{"formula": "Ru(0001) surface with a 1/4 ML p(2×2) oxygen adlayer in hcp hollow sites", "case": "Br atom (in Br3Ti; bonded to Ti, and to 3 Ru of the surface) of reacted TiBr4 (split into Br3Ti (on O and Ru) and Br (on Ru)), adsorbed at an areal density of 0.99/nm²", "xc": "r²SCAN+rVV10", "remark": "other products may be lower", "Br-Ti bond distance [Å]": 2.75, "shortest Br–Ru_surf bond distance [Å]": 2.60, "maximum bond length r_max(Br–Ru_surf) [Å]": 2.83, "vertical position with respect to the top non-H surface atom prior to adsorption [Å]": 1.0}
{"formula": "interstitial N at the coincidence interface of tetragonal MoSi2(110) with O-terminated α-quartz SiO2(0001)", "case": "one solute atom per 1.59 nm², matched at 9:7 surface cells, rotated by 19°, SiO2 strained by 4.4% and 4%", "xc": "PBEsol", "remark": "not checked against measurements; an idealized interface, with no sites tried inside the SiO2; the partner has distorted", "minimum segregation energy over all sites, referenced to an interstitial site in bulk MoSi2 (negative = attractive) [eV]": -3.73}
{"formula": "aluminum nitride (AlN)", "case": "Na atom occupying an Al lattice site, charge +1, spin 3/2, about C3v symmetry, nucleus: N with 3 Al at 1.88 to 1.91 Å and 1 Na at 2.19 Å, with the most spin, mean of 3 alike", "xc": "HSE06", "¹⁴N principal hyperfine coupling constant (smallest in magnitude) [MHz]": -5.17, "nitrogen-14 hyperfine interaction tensor eigenvalue with the middle absolute value [MHz]": -5.19, "principal ¹⁴N hyperfine coupling constant of largest magnitude [MHz]": 29.1, "core contribution to A_iso(¹⁴N) [MHz]": -11.4}
{"formula": "CoI2* on Co/Si-terminated CoSi2(110)", "xc": "rev-vdW-DF2", "remark": "this method missed its lab check on binding energies", "harmonic Gibbs free energy of adsorption at 10 Pa and 200 °C [eV]": -2.66, "harmonic Gibbs free energy of adsorption at 10 Pa and 300 °C [eV]": -2.38, "harmonic Gibbs free energy of adsorption at 10 Pa and 400 °C [eV]": -2.11}
{"formula": "unpassivated (110) face of rutile-structured SnO2", "case": "ordered monolayer of the carboxylic acid C8H8O2 (R-COOH → RCOO* + H*, R = benzyl, H* on a surface anion)", "xc": "r²SCAN+rVV10 on rev-vdW-DF2 geometries", "remark": "not checked against measurements; sensitive to the slab's thickness; a small difference, which magnifies errors", "differential reaction energy per molecule from 2.33 to 3.11 molecules/nm² (negative = favorable) [eV]": -2.1}
{"formula": "bare W(110)", "case": "surface W atom (bonded to 10 W, and to Cl of the adsorbate; level with the adsorbate-free surface's top heavy atom; one of 6 alike) beside the adsorbed product of the step TiCl3* → TiCl2* + Cl* (earlier: TiCl4 dissociates at its bond to Cl), coverage 0.88 per nm²", "xc": "RPBE ΔSCF on r²SCAN+rVV10 geometries", "remark": "its lab check passed, but had no case like this; the product may have lower forms", "W 4f7/2 binding energy (referenced to the Fermi level, calibrated to one measured line) [eV]": 31.22, "W 4f7/2 core-level shift with respect to the substrate line [eV]": -0.17}
{"formula": "amorphous In-Ga-Zn oxide (In:Ga:Zn = 5:1:6)", "case": "Ga atom (bonded to 4 O; 3.09 Å from the defect) at interstitial H (charge -1; as a hydroxyl; nearest metals Zn at 2.4 Å, Zn at 2.4 Å, In at 2.6 Å, In at 2.7 Å and Ga at 3.1 Å)", "xc": "r2SCAN", "remark": "not checked against measurements; a learned potential made the glass; it may ionize in a larger cell; metals trap two of the electrons, and in HSE06 such forms are almost never as stable as charge +1; without the cell's charged background, about 0.2 eV higher per unit of positive charge; with the core hole its sign may differ", "initial-state gallium 1s core-electron binding energy minus its mean value in the film without defects [eV]": 0.01, "initial-state chemical shift of the Ga 1s XPS binding energy from the same atom's defect-free value [eV]": 0.02}
{"formula": "Si–N bond-breaking step in the wet etching of SiCN (modeled by the Si(CH3)3-NHSiH3 cluster) by aqueous HO2⁻ with retention of the etchant's O–O bond", "case": "adduct-free direct pathway, 1 M etchant, 3 added explicit waters", "xc": "r²SCAN-D4/SMD//B3LYP-D4", "remark": "this method missed its lab check", "reactant-complex free energy at 25 °C, referenced to the free reactants [kJ mol⁻¹]": 20.6, "Gibbs free energy of the transition state (Si–O formation, Si–N cleavage and H transfer) relative to the separated reactants at 25 °C [kJ mol⁻¹]": 74.1, "relative free energy of the product complex (PC) at 25 °C, with the sum of the isolated reactants set to zero [kJ mol⁻¹]": -12.6}
{"formula": "zinc-blende GaP", "sg": "F-43m", "case": "Zn on Ga's site next to interstitial H, charge -1, spin 1/2, about Cs symmetry, nucleus: Zn with 4 P at 2.33 to 2.42 Å and 1 H at 2.44 Å, part of the defect, 3.89 Å from the atom with the most spin", "xc": "HSE06", "remark": "this charge is never the stable one; the isotropic part lacks core polarization", "⁶⁷Zn A-tensor principal value closest to zero [MHz]": 33.8, "principal component of A(⁶⁷Zn) with the second-largest absolute value [MHz]": 34.6, "largest-magnitude principal value of the ⁶⁷Zn hyperfine tensor [MHz]": 40.6}
{"formula": "hafnium nitride (HfN)", "sg": "Fm-3m, no. 225", "case": "Ge diffusing by the vacancy mechanism, substituting for Hf, as a complex with a vacant Hf site", "xc": "optB86b-vdW on r²SCAN geometries", "remark": "not checked against measurements", "vacancy–solute binding energy, positive for attraction [eV]": 0.07}
{"formula": "surface reaction SiH2Cl2(ads) → SiHCl2(ads) + H(ads) on Ni/Si-terminated NiSi(111) initially covered with CO at 8.6 per nm²", "case": "supercell area of 1.16 nm²", "xc": "r²SCAN+rVV10//rev-vdW-DF2", "remark": "the same calculation in rev-vdW-DF2 missed its lab check on clean surfaces' barriers; the surface itself rearranges; the barrier may be too high, as the path starts above the reactants' lowest state", "activation energy from the adsorbed reactant [eV]": 1.47}
{"formula": "amorphous In-Ga-Zn oxide (In:Ga:Zn = 1:1:2)", "case": "Zn atom (bonded to 4 O; 3.82 Å from the defect) at an O vacancy holding two H (charge +2; as one H on metal and a hydroxyl; the missing O was bonded to 2 In and 2 Zn; nearest metals Zn at 1.9 Å, In at 2.2 Å, In at 2.5 Å, Zn at 2.6 Å and Ga at 3.3 Å)", "xc": "LAK on r²SCAN geometries", "remark": "such values missed their lab check; a learned potential made the glass", "⁶⁷Zn quadrupole coupling constant (C_Q) [MHz]": 17.6}
{"formula": "amorphous indium gallium zinc oxide with an atomic ratio of In:Ga:Zn = 3:2:1", "case": "O atom (neighbours Ga at 1.83 Å (which has 4 O), Zn at 2.07 Å (5 O), In at 2.20 Å (6 O), Ga at 2.32 Å (5 O); 2.97 Å from the defect) at interstitial H (charge -1; as H on metal; nearest metals Ga at 1.6 Å, Ga at 2.9 Å, In at 3.0 Å, Zn at 3.5 Å and Ga at 3.5 Å)", "xc": "r2SCAN", "remark": "not checked against measurements; a learned potential made the glass; usually not the lowest form at this charge; without the cell's charged background, about 0.2 eV higher per unit of positive charge; with the core hole its sign may differ", "initial-state oxygen 1s core-electron binding energy minus its mean value in the film without defects [eV]": -0.13, "initial-state chemical shift of the O 1s XPS binding energy from the same atom's defect-free value [eV]": -0.44}
{"formula": "nonpolar Pbcn phase of ZrO2 with 3.12% cation-site Sc and 1.56% anion-site Cl substitution", "case": "relaxed lattice parameters and positions (zero stress), one Zr31ScO63Cl SQS, no configurational averaging", "xc": "HSE06 on r²SCAN+rVV10 geometries", "remark": "not checked against measurements", "calculated energy band gap (counting any defect levels) [eV]": 5.82}
{"formula": "Cl loss from SiH3Cl* to give SiH3* and Cl* on the Si-terminated (10-12) facet of NbSi2 already carrying 6.5 Br adatoms per nm²", "case": "supercell area of 1.53 nm²", "xc": "rev-vdW-DF2", "remark": "not checked against measurements; the surface itself rearranges", "reaction energy with each species adsorbed separately [eV]": 0.06}
{"formula": "aqueous protolytic equilibrium [Sc(H3SiO4)(H2O)5]²⁺ ⇄ [Sc(H3SiO4)(OH)(H2O)4]⁺ + H⁺", "case": "ligand, in any protonation state: silicate", "xc": "PBE0-D3(BJ)/SMD//B3LYP-D4 with 12 explicit outer waters", "remark": "the same calculation in ωB97M-V/SMD missed its lab check; the method's mean absolute error on like measurements is 2.2 log units", "acid ionization constant (pK_a) at 25 °C": 1.0}
{"formula": "amorphous Ga-Zn-O with Ga:Zn = 2:1", "case": "Zn atom (bonded to 4 O; 2.47 Å from the defect) at interstitial H (charge +1; as a hydroxyl; nearest metals Ga at 2.4 Å, Ga at 2.5 Å, Zn at 2.5 Å, Ga at 2.6 Å and Ga at 3.4 Å)", "xc": "LAK on r²SCAN geometries", "remark": "such values missed their lab check; a learned potential made the glass; includes a lasting rearrangement of the glass", "⁶⁷Zn quadrupole coupling constant (C_Q) [MHz]": -17.2}
{"formula": "MoCp(CO)2(NO) adsorbed on Mo(321) precovered with 10.8 NH per nm²", "case": "supercell area of 1.67 nm²", "xc": "rev-vdW-DF2", "remark": "the surface itself rearranges; an adsorbed state may be short-lived; it may split as it lands", "net charge of the adsorbed species by Bader analysis [e]": -1.24, "adsorption-induced work function change [eV]": 0.49, "upper end of the adsorbate's harmonic vibrational spectrum [1/cm]": 3159}
{"formula": "monoclinic HfO2", "sg": "P21/c, no. 14", "case": "Nb atom occupying a Hf lattice site adjacent to H in an interstitial position, spin-polarized, total moment 1 μB at charge state -1 and 2 μB at charge state -2, not the lowest-energy structure but a metastable one at charge state -1", "xc": "HISS", "remark": "the pair isn't bound at some charges; such barriers missed their lab check, and real ones can be far lower", "classical activation energy for electron capture at charge -1, from the CC diagram [eV]": 0.02, "Marcus-theory energy barrier to electron capture, initial charge -1 [eV]": 0.02}
{"formula": "single Cr adatom on a MoSe2 monolayer", "xc": "HSE06+D3(BJ)//r²SCAN+rVV10", "remark": "the same calculation in r2SCAN+rVV10 missed its lab check on metal adatoms", "adatom binding energy relative to the free atom (negative = bound) [eV]": -1.216}
{"formula": "vanadium aluminum carbide (V2AlC)", "sg": "P63/mmc, no. 194", "case": "Sb diffusing by the vacancy mechanism, substituting for Al, as a complex with a vacant Al site", "xc": "optB86b-vdW on r²SCAN geometries", "remark": "the same calculation in r2SCAN missed its lab check; diffusion in real samples may be far faster", "Q with thermal equilibrium vacancies (relative to bulk Al) [eV]": 3.19}
{"formula": "α-cristobalite SiO2(101) with 4.9 single silanols per nm²", "case": "Cl atom (in Cl2HOV; bonded to V; one of 2 alike) of the adsorbed product of the step O-VCl3* + H2O → O-VCl2(OH)* + HCl (earlier: VCl4 binds at O-H and loses Cl as HCl), coverage 0.61 per nm²", "xc": "PBEsol ΔSCF on r²SCAN+rVV10 geometries", "remark": "its lab check passed, but had no case like this; the product may have lower forms", "Cl 2p3/2 binding energy (referenced to the vacuum level of the adsorbate-free surface, calibrated to one measured line) [eV]": 204.63}
{"formula": "gaseous ZnMe(CH2SiMe3)", "case": "name: methyl(trimethylsilylmethyl)zinc", "xc": "binary-encounter-Bethe (BEB) theory on G0W0 levels//ωB97X-D3(BJ)", "remark": "not checked against measurements", "electron-impact total ionization cross section (TICS) at 70 eV [Å²]": 22.5, "electron-impact total ionization cross section (TICS) at 100 eV [Å²]": 21.8, "electron-impact total ionization cross section (TICS) at 200 eV [Å²]": 17.4, "electron-impact total ionization cross section (TICS) at 500 eV [Å²]": 10.5, "electron-impact total ionization cross section (TICS) at 1000 eV [Å²]": 6.45}
{"formula": "zircon-type ZrSiO4", "case": "vacancy on the Zr sublattice adjacent to H in an interstitial position, charge -1, atom: O with 1 O at 1.49 Å, 1 Si at 1.71 Å and 1 Zr at 2.39 Å, 2.3 Å from the defect", "xc": "HSE06 ΔSCF on r²SCAN geometries", "remark": "such values missed their lab check", "change in oxygen 1s binding energy from its perfect-crystal value [eV]": 2.32}